Computed values

## trigonal SiSe$_2$ (space group P$\bar{3}$m1)
MACE-MPA-0 (machine-learned potential) results
remark: doubtful: it includes the strain energy of another functional's geometry
relative energy E$_{rel}$ (reference: C2221 structure): 4.39 meV atom⁻¹